Computed values

harmonic transition-state theory on RPBE//rev-vdW-DF2 run on the reaction SiH3Cl* → SiH3* + Cl* on Si-terminated IrSi(011) (axes b < a < c) precovered with 19.1 Ir per nm², 1.57 nm² cell (remark: it may split as it lands; the path may rise further; only an estimate, as no saddle converged; may be too fast, as any rise to the separated fragments isn't counted; a reactant or product has no intact minimum; further bonds break past the saddle) finished: log10 of the forward rate constant in s⁻¹ (200 °C) = 8.3, log10 of the forward rate constant in s⁻¹ (300 °C) = 8.9, log10 of the forward rate constant in s⁻¹ (400 °C) = 9.3
harmonic transition-state theory on RPBE//rev-vdW-DF2 run on elementary step CH₃CH₂C(O)CHCCCH* + O* → CH₂CH₂C(O)CHCCCH* + OH* on Ir(100) (remark: a lower path, on which other bonds change too, may exist) finished: log10 of the forward rate constant in s⁻¹ (200 °C, per site at unit coverages) = -3.4, log10 of the forward rate constant in s⁻¹ (300 °C, per site at unit coverages) = -0.6, log10 of the forward rate constant in s⁻¹ (400 °C, per site at unit coverages) = 1.4, log10 of the backward rate constant in s⁻¹ (300 °C, per site at unit coverages) = -1.5
harmonic transition-state theory on r²SCAN+rVV10//rev-vdW-DF2 run on SiH₄* dissociation to SiH₃* + H* on the (112) face of Si-terminated tetragonal MoSi₂ carrying 1.8 C₆H₆ per nm², 1.65 nm² cell (remark: the same calculation in rev-vdW-DF2 missed its lab check on clean surfaces' barriers) finished: log10 of the forward rate constant in s⁻¹ (200 °C) = 6.8, log10 of the forward rate constant in s⁻¹ (300 °C) = 7.6, log10 of the forward rate constant in s⁻¹ (400 °C) = 8.1, log10 of the reaction probability per collision from the gas (300 °C, if the layer doesn't block it) = -3.9
harmonic transition-state theory on optB88-vdW//rev-vdW-DF2 run on dissociation of Al(CH₃CH(CH₂)CH₃)F₂* into AlF₂* and CH₃CH(CH₂)CH₃* on Al-terminated NiAl(100) (remark: the same calculation in rev-vdW-DF2 missed its lab check on barriers) finished: log10 of the forward rate constant in s⁻¹ (200 °C) = 4.7, log10 of the forward rate constant in s⁻¹ (300 °C) = 6.1, log10 of the forward rate constant in s⁻¹ (400 °C) = 7.1, log10 of the backward rate constant in s⁻¹ (300 °C, per site at unit coverages) = 6.0, log10 of the reaction probability per collision from the gas (300 °C) = 0.0
harmonic transition-state theory on rev-vdW-DF2 run on *SiBrCH₃ → *CH₃ + *SiBr on the Si-terminated (110) facet of Mo₅Si₃ (remark: this method missed its lab check on barriers) finished: log10 of the forward rate constant in s⁻¹ (200 °C) = -3.5, log10 of the forward rate constant in s⁻¹ (300 °C) = -0.6, log10 of the forward rate constant in s⁻¹ (400 °C) = 1.4, log10 of the backward rate constant in s⁻¹ (300 °C, per site at unit coverages) = 2.3
harmonic transition-state theory on optB88-vdW//rev-vdW-DF2 run on reaction Co(iPr-amd)2* → Co(iPr-amd)* + iPr-amd* on Si-terminated CoSi2(111) precovered with 4.0 CH3 per nm², 1.49 nm² cell, iPr-amd: N,N'-diisopropylacetamidinate (remark: the same calculation in rev-vdW-DF2 missed its lab check on clean surfaces' barriers; the surface itself rearranges; the program warned about an electronic state; a lower path may have been missed; DFT didn't follow the whole path; may be too fast, as any rise to the separated fragments isn't counted) finished: log10 of the forward rate constant in s⁻¹ (200 °C) = -11.4, log10 of the forward rate constant in s⁻¹ (300 °C) = -8.0, log10 of the forward rate constant in s⁻¹ (400 °C) = -5.5, log10 of the reaction probability per collision from the gas (300 °C, if the layer doesn't block it) = -12.7
harmonic transition-state theory on rev-vdW-DF2 run on bond scission SiHCl₃* → SiCl₃* + H* on Ru/Si-terminated CsCl-structure RuSi(110) bearing 2.1 coadsorbed trimethylenemethane per nm², 0.97 nm² cell, tmm: trimethylenemethane (remark: this method missed its lab check on clean surfaces' barriers; it may split as it lands; a lower path may have been missed; may be too fast, as any rise to the separated fragments isn't counted) finished: log10 of the forward rate constant in s⁻¹ (200 °C) = 11.0, log10 of the forward rate constant in s⁻¹ (300 °C) = 11.1, log10 of the forward rate constant in s⁻¹ (400 °C) = 11.3
harmonic transition-state theory on r²SCAN+rVV10//rev-vdW-DF2 run on SiClOCH₃* → CH₃O* + SiCl* on the Si-terminated HfSi(210) surface (b < c < a) (remark: the same calculation in rev-vdW-DF2 missed its lab check on barriers) finished: log10 of the forward rate constant in s⁻¹ (200 °C) = 7.4, log10 of the forward rate constant in s⁻¹ (300 °C) = 8.4, log10 of the forward rate constant in s⁻¹ (400 °C) = 9.1, log10 of the backward rate constant in s⁻¹ (300 °C, per site at unit coverages) = 8.1
harmonic transition-state theory on rev-vdW-DF2 run on splitting of surface-bound MoOCl₄ into adsorbed MoOCl₃ and one chlorine adatom on the silicon-terminated (110) face of Mo₃Si precovered with 14.8 hydrogen atoms per square nanometer, 1.35 nm² cell (remark: this method missed its lab check on clean surfaces' barriers; the layer rearranges into a higher form than its reference, and a lower one may exist; it may split as it lands; the saddle has no imaginary mode on a rigid slab; may be too fast, as any rise to the separated fragments isn't counted) finished: log10 of the forward rate constant in s⁻¹ (200 °C) = 11.0, log10 of the forward rate constant in s⁻¹ (300 °C) = 11.3, log10 of the forward rate constant in s⁻¹ (400 °C) = 11.5
harmonic transition-state theory on optB88-vdW//rev-vdW-DF2 run on reaction Ni(CH2CHCH2)(Cp)* → Ni(Cp)* + CH2CHCH2* on Ni/Si-terminated NiSi(111) precovered with 2.6 H per nm², 1.16 nm² cell (remark: the same calculation in rev-vdW-DF2 missed its lab check on clean surfaces' barriers; the layer rearranges into a higher form than its reference, and a lower one may exist; the barrier may be too high, as the path starts above the reactants' lowest state; may be too fast, as any rise to the separated fragments isn't counted) finished: log10 of the forward rate constant in s⁻¹ (200 °C) = 3.8, log10 of the forward rate constant in s⁻¹ (300 °C) = 5.5, log10 of the forward rate constant in s⁻¹ (400 °C) = 6.7
harmonic transition-state theory on RPBE//rev-vdW-DF2 run on hydrogen-assisted abstraction RuF₅* + H* → RuF₄* + HF* on Ru(0001) precovered with 11.8 H per nm², 1.02 nm² cell (remark: only an estimate, as no saddle converged; may be too fast, as any rise to the separated fragments isn't counted) finished: log10 of the forward rate constant in s⁻¹ (200 °C, per site at unit coverages) = -4.5, log10 of the forward rate constant in s⁻¹ (300 °C, per site at unit coverages) = -1.3, log10 of the forward rate constant in s⁻¹ (400 °C, per site at unit coverages) = 0.9
harmonic transition-state theory on r²SCAN+rVV10//rev-vdW-DF2 run on dissociation of adsorbed MoO₂F₂ into adsorbed MoO₂F and F on Al-precovered Mo(110) (14.3 Al atoms per nm²), 1.12 nm² cell (remark: the same calculation in rev-vdW-DF2 missed its lab check on clean surfaces' barriers; an adsorbed state may be short-lived; it may split as it lands; may be too fast, as any rise to the separated fragments isn't counted) finished: log10 of the forward rate constant in s⁻¹ (200 °C) = 12.3, log10 of the forward rate constant in s⁻¹ (300 °C) = 12.3, log10 of the forward rate constant in s⁻¹ (400 °C) = 12.4
harmonic transition-state theory on optB88-vdW//rev-vdW-DF2 run on the reaction CH3CH(CH3)N* → CH3C(CH3)N* + H* on Al-terminated Ni2Al3(10-11) (remark: the same calculation in rev-vdW-DF2 missed its lab check on barriers) finished: log10 of the forward rate constant in s⁻¹ (200 °C) = 7.6, log10 of the forward rate constant in s⁻¹ (300 °C) = 8.6, log10 of the forward rate constant in s⁻¹ (400 °C) = 9.2, log10 of the backward rate constant in s⁻¹ (300 °C, per site at unit coverages) = 8.1
harmonic transition-state theory on optB88-vdW//rev-vdW-DF2 run on reaction Rh(cod)(Cp)* + O* → Rh(cod)* + cyclo[CH(O)CHCHCHCH]* on Rh(111) precovered with 7.6 O per nm², 1.57 nm² cell, cod: 1,5-cyclooctadiene (remark: the same calculation in rev-vdW-DF2 missed its lab check on clean surfaces' barriers; the layer rearranges into a higher form than its reference, and a lower one may exist; the layer has a lower arrangement that the search missed; the barrier may be too high, as the path starts above the reactants' lowest state; the search may have missed a lower arrangement of the layer; the barrier may be too low, as DFT didn't follow the whole path; the path may rise further; only an estimate, as no saddle converged; may be too fast, as any rise to the separated fragments isn't counted) finished: log10 of the forward rate constant in s⁻¹ (200 °C, per site at unit coverages) = -8.7, log10 of the forward rate constant in s⁻¹ (300 °C, per site at unit coverages) = -5.1, log10 of the forward rate constant in s⁻¹ (400 °C, per site at unit coverages) = -2.6
harmonic transition-state theory on RPBE//rev-vdW-DF2 run on reaction Sc(cyclo[CCHCHCHCH])(Me-amd)(Cp)* → Sc(Me-amd)(Cp)* + cyclo[CCHCHCHCH]* on Sc/Si-terminated ScSi(010) (axes c < a < b), Me-amd: N,N'-dimethylacetamidinate (remark: an adsorbate's ring lies on the surface, and has nearly left its metal; the saddle is mainly another motion than the bond's breaking) finished: log10 of the forward rate constant in s⁻¹ (200 °C) = 11.7, log10 of the forward rate constant in s⁻¹ (300 °C) = 11.9, log10 of the forward rate constant in s⁻¹ (400 °C) = 12.1
harmonic transition-state theory on RPBE//rev-vdW-DF2 run on reaction Ti(N(CH3)2)2(NH)Cl2* + H* → Ti(N(CH3)2)2(NH)Cl* + HCl* on N/Ti-terminated TiN(100) (remark: the path's real top is probably higher; only an estimate, as no saddle converged; a reactant or product has no intact minimum) finished: log10 of the forward rate constant in s⁻¹ (200 °C, per site at unit coverages) = -8.3, log10 of the forward rate constant in s⁻¹ (300 °C, per site at unit coverages) = -4.4, log10 of the forward rate constant in s⁻¹ (400 °C, per site at unit coverages) = -1.7